Computed values

* monoclinic RuCoNa2O4 (#12), (100) biaxial strain, ε = +0.8%: DFT (PBE) lattice constant a 10.89 Å, lattice constant b 3.052 Å, lattice constant c 5.340 Å, density 5.121 g/cm³, mean distance to the nearest neighbour 2.136 Å, shortest distance from Co to its first shell of neighbours 2.094 Å
* orthorhombic NbNH (#31): TPSS (remark: doubtful: it includes the strain energy of another functional's geometry) formation energy -0.48 eV per atom
* rock salt LaN (#225): DFT (PBEsol) density 7.028 g/cm³, mean distance to the nearest neighbour 2.624 Å, lattice constant a 5.248 Å, mean distance from the N site to its 6 nearest neighbours 2.624 Å [observed: density 6.85 g/cm³ (cubic, theoretical density), a = 5.3 Å (NaCl type)]
* cubic AlCuCs2I6 (#225): DFT (r2SCAN) (remark: doubtful) density of states within about 0.2 eV of the Fermi level 0.065 states/eV per atom